Computed values

At the r2SCAN+rVV10 level, CH₄ adsorbed on zinc-blende ZnS(110), with one H₂S for each top Zn, a third of them split into SH and H (molecular adsorption, coverage 0.82 nm⁻²) shows a sum of the net atomic Bader charges over the adsorbate of 0.00 e and an E_vac(after adsorption) − E_vac(before adsorption) of -0.07 eV.
According to ωB97M-V/C-PCM//B3LYP-D4 with no outer waters, the aqueous ([GeF₂(OH)₃]⁻ + 2 H⁺)/([GeF₂(OH)]⁻ + 2 H₂O) half-cell (n = 2) (remark: the same calculation in ωB97M-V/SMD missed its lab check) has a standard reduction potential on the SHE scale of -0.16 V.
According to r2SCAN on HSE06 geometries, a nearest-neighbor Na_{Zn}–Ag_{Zn} pair in B4 ZnO (charge 0, spin 1, about Cs symmetry, nucleus: Zn with 4 O at 1.95 to 2.02 Å, 3.25 Å from the atom with the most spin, mean of 2 alike) has an eQV_zz/h (⁶⁷Zn) of 10.9 MHz and a spin density integrated over the atom's Voronoi cell of 0.007 electrons.
According to DFT-r2SCAN, the point defect Pᵢ in orthorhombic RhSi (Pnma, orthorhombic) (competing low-energy geometry, P_Si plus the kicked-out Si in an off-lattice position, P coordination: 6 Rh + 2 Si, d(P–nearest ideal Si site) = 0.07 Å) (remark: rough, from a coarse k-mesh) has a relaxation volume of 14.6 Å3.
At the r2SCAN-D4/SMD//B3LYP-D4 with no outer waters level, the reaction [MoO₃(OH)]⁻(aq) + C₇H₆O₃(aq) ⇌ [MoO₂(C₇H₄O₃)(OH)(H₂O)]⁻(aq) (ligand, in any protonation state: salicylate) (remark: not checked against measurements, and ωB97M-V/SMD's mean absolute error on binding constants is 9.3 log units) shows a log K at 25 °C of -1.7.
At the HSE06 on r2SCAN geometries level, a Ga atom (bonded to 5 O; 3.88 Å from the defect) at an O vacancy (charge 0; the missing O was bonded to 1 In and 2 Zn; nearest metals Zn at 1.6 Å, In at 1.6 Å, Zn at 1.9 Å, Ga at 3.4 Å and Ga at 3.6 Å) in amorphous In-Ga-Zn oxide (In:Ga:Zn = 1:2:1) (remark: such values missed their lab check; a learned potential made the glass; the sign means little, as η is near 1) shows a NQCC C_Q for Ga-71 of 9.2 MHz.
According to RPBE on rescaled r2SCAN geometries, S at a vacancy trap on the Si sublattice of tetragonal MoSi₂ (I4/mmm, tetragonal) (S coordinated by 5 Mo and 9 Si, vacancy formation energy included, S referenced to S₂ gas and removed Si to elemental Si) (remark: not checked against measurements; vacancy energies converge slowly with the cell's size in this crystal) has a heat of solution without zero-point correction of 1.26 eV and an energy of solution corrected for zero-point vibrations using r2SCAN frequencies of 1.29 eV.
According to rev-vdW-DF2, the reaction N2H4* → 2 NH2* on Ru(10-15) precovered with 0.6 cymene per nm² (1.69 nm² cell, cymene: p-cymene) (remark: this method missed its lab check on clean surfaces' barriers; the search may have missed a lower arrangement of the layer; any barrier to entering the layer is left out) has a transition-state energy referenced to the vapor-phase reactant of -1.42 eV.
According to binary-encounter-Bethe (BEB) theory on G0W0 levels//ωB97X-D3(BJ), gaseous MgH(NEt2) (name: (diethylamido)hydridomagnesium) (remark: not checked against measurements) has an electron-impact ionisation rate coefficient for Maxwellian electrons at kT = 2 eV of 8.2e-16 m³/s, an electron-impact ionisation rate coefficient for Maxwellian electrons at kT = 3 eV of 5.2e-15 m³/s, an electron-impact ionisation rate coefficient for Maxwellian electrons at kT = 5 eV of 2.9e-14 m³/s and an electron-impact ionisation rate coefficient for Maxwellian electrons at kT = 10 eV of 1.4e-13 m³/s.
At the DFT (LDA) level, perovskite-phase SrTiO₃ with Ba occupying 4 of the Sr sites in 8 formula units (one quasi-random cell, (111) film at 0% biaxial strain, space group Cc, pseudocubic axes a ≤ b ≤ c) (remark: the same calculation in PBEsol on the r2SCAN+rVV10 structure missed its lab check; for one orientation of the dopants) shows an aa component of the electronic dielectric tensor of 6.32, an ε∞ (E ∥ b) of 6.34 and a high-frequency relative permittivity parallel to the c axis of 6.34.
According to DFT-r2SCAN, Al substituting for Co at the coincidence interface of Si-terminated CoSi2(111) with Ru(0001) (one solute atom per 0.86 nm², matched at 7:13 surface cells, rotated by 5.2°, Ru strained by 2% and 2%) (remark: this method missed its lab check; an idealized interface, with no sites tried inside the Ru; the conductor would break within itself first) has a ΔW_sep per solute atom (Rice-Wang), solute on the Ru fracture surface, negative for embrittlement of 0.26 eV and a Δ(2γ_int), solute on the Ru fracture surface of 0.05 J/m².
According to DD-PBE0 on HSE06 geometries, a nearest-neighbor Oᵢ–Y_{Al} pair in α-Al₂O₃ (charge +1, spin 1/2, about C1 symmetry, nucleus: Al with 6 O at 1.79 to 2.09 Å, 2.71 Å from the atom with the most spin) has a ²⁷Al CQ of 4.33 MHz and a spin density integrated over the atom's Voronoi cell of 0.001 electrons.
At the r2SCAN on r2SCAN+rVV10 geometries level, a surface Si atom (bonded to 3 N, and to C of the adsorbate; 0.2 Å below the adsorbate-free surface's top heavy atom; one of 2 alike) beside reacted SiH3(NiPr2) (split into C6H14NSi (on N and Si), H (on Si) and 2 × H (on N)) on bare β-Si3N4(0001) (coverage 0.67 per nm²) (remark: the surface is metastable, as it has a lower form; other products may be lower) shows a ground-state partial charge on Si from Bader analysis of 2.97 e and a final-state partial charge on Si from Bader analysis, including the charge of the core hole of 2.55 e.
At the RPBE on r2SCAN geometries level, one impact of a neutral 25 eV Ar atom on Si(111), with one H on each top Si atom, after 5.2 exchanges per nm² of H for Br (incident along the normal, on a line that passes 0.73 Å from Br 2.2 Å above the top and 0.72 Å from Si at the top, slab at 0 K, at the moment of the greatest force on the projectile) (remark: not checked against measurements; one trajectory, not a mean) shows a potential energy relative to the slab at rest and the projectile at infinity of 14.94 eV.
At the DFT-HSE06 level, a nearest-neighbor Va_{O}–Y_{Hf} pair in zircon-type HfSiO₄ (charge 0, spin 1/2, about Cs symmetry, nucleus: Hf with 8 O at 2.09 to 2.27 Å, 3.64 Å from the atom with the most spin) (remark: this charge is never the stable one) shows a spin density integrated over the atom's Voronoi cell of 0.010 electrons, a s contribution to the site's PAW-sphere spin magnetisation of 0.001 electrons, an atomic p spin population ρp (PAW sphere) of 0.001 electrons and a d contribution to the site's PAW-sphere spin magnetisation of 0.007 electrons.
At the G0W0@ωB97X-D3(BJ)//ωB97X-D3(BJ) level, gaseous CdMe2 (name: dimethylcadmium) shows an ionization energy of occupied level 1, counted from the highest, degenerate levels grouped of 9.1 eV.
At the DFT-HSE06 level, a nearest-neighbor Oᵢ–S_{O} pair in β-Ga₂O₃ (C2/m, monoclinic) (lowest-energy structure taken separately for each charge) (remark: the pair may not be bound; not checked against measurements) shows a change in defect formation energy at -1.5% volumetric strain under hydrostatic deformation, charge state -2, Fermi level at the VBM of 538 meV, a change in defect formation energy at +1.5% volumetric strain under hydrostatic deformation, charge state -2, Fermi level at the VBM of -526 meV, a change in defect formation energy at -2% biaxial strain in the (001) plane for charge state -2, with the Fermi level at the VBM of 953 meV, a change in defect formation energy at +2% biaxial strain in the (001) plane for charge state -2, with the Fermi level at the VBM of -1098 meV, a ΔEf (q = -2, EF = E_VBM) at -1% strain under uniaxial stress along [100] of 93 meV and a ΔEf (q = -2, EF = E_VBM) at +1% strain under uniaxial stress along [100] of -94 meV.
At the DD-RSH-CAM + a hydrogenic model with r2SCAN's band mass level, the point defect Kᵢ in cubic MgZn₇Se₈ (F4̄3m, cubic) (atomically ordered alloy) (remark: a lower state may be missing; this method missed its lab check) shows a transition level ε(+/0) measured from the VBM of 3.18 eV and a transition level ε(+/0) measured down from the CBM of 0.02 eV.
According to DFT-HSE06, the point defect Sr_{Hf} in o-HfO₂ (Pca2₁, orthorhombic) (total magnetic moment 1 μB for q = -1 and 0 μB for q = -2) (remark: one charge is never the lowest (negative U); from an extrapolated curve; such values missed their lab check) has a structural relaxation energy of the q = -1 state from the atomic positions of the q = -2 state of 1.23 eV and a S (q = -1, from the q = -2 geometry) of 36.
At the HSE06 on r2SCAN geometries level, AlSb (F-43m) with a substitutional zinc concentration of 1.1×10²¹ cm⁻³ (6.25% of the aluminum sublattice) (neutral dopants in a periodic supercell, lattice constants fixed at the undoped r2SCAN+rVV10 values, without SOC) (remark: not checked against measurements) shows a CBM-referenced L-valley energy of the dopant-free host of 0.191 eV, a change in L-valley energy upon doping, measured from the conduction band edge of -0.007 eV, a height of the zone-center valley above the bottom of the conduction band in the pure host of 0.524 eV and a Gamma-valley energy shift with respect to the CB edge due to doping of -0.017 eV.
At the r2SCAN on r2SCAN+rVV10 geometries level, a C atom (bonded to H, 2 C and Ru; one of 7 alike) of intact adsorbed Ru(EtCp)2 on clean AlN(101̄0) surface (adsorbed at an areal density of 0.59/nm²) (remark: partly dissociated, with a bond stretched by over 18%) shows a ground-state partial charge on C from Bader analysis of -0.15 e, a final-state partial charge on C from Bader analysis, including the charge of the core hole of -1.23 e, an adsorbate Bader electron gain in the core-hole state (overstates charge transfer) of 0.24 and a difference between the highest and lowest initial-state C 1s shifts of like atoms of 0.69 eV.
At the rev-vdW-DF2 level, the reaction Ir(CH2CHCH2)(CO)3(g) + 1/4 O2(g) → Ir(s) + CH2CCH2(g) + 3 CO(g) + 1/2 H2O(g) (remark: this method missed its lab check, putting depositions too far uphill) shows a ΔE_rxn (electronic) of 2.04 eV, a reaction free energy ΔG(T = 200 °C, pi = 1 bar for each gas) of -0.43 eV, a reaction free energy ΔG(T = 300 °C, pi = 1 bar for each gas) of -0.90 eV and a reaction free energy ΔG(T = 400 °C, pi = 1 bar for each gas) of -1.36 eV.
At the r2SCAN+rVV10 on rescaled r2SCAN geometries level, B at a vacancy trap on the Al sublattice of tetragonal NbAl₃ (I4/mmm, tetragonal) (lowest-energy Al site, B coordinated by 4 Nb and 8 Al, vacancy formation energy included, B from B₂H₆ releasing H₂, Al referenced to the pure element) (remark: not checked against measurements) shows a heat of solution without zero-point correction of 1.96 eV and an energy of solution corrected for zero-point vibrations using r2SCAN frequencies of 1.56 eV.
According to HISS, an O vacancy with added 2 H near the interface of SiO2 on relaxed Si0.25Ge0.75(001) (0.0 Å deep in a-SiO₂, measured from interface 1) (remark: one site in one model; not checked against measurements) has a total binding energy with respect to 2 isolated H atoms (positive = stable), with the charge state held at 0 of 4.65 eV, an energy gained on binding 2 isolated hydrogen atoms, Fermi level at the VBM of Si₀.₂₅Ge₀.₇₅ of 4.65 eV, an energy gained on binding 2 isolated hydrogen atoms, Fermi level at mid-gap of Si₀.₂₅Ge₀.₇₅ of 4.65 eV and a dissociation energy into 2 free H atoms, Fermi level at the CBM of Si₀.₂₅Ge₀.₇₅ of 4.65 eV.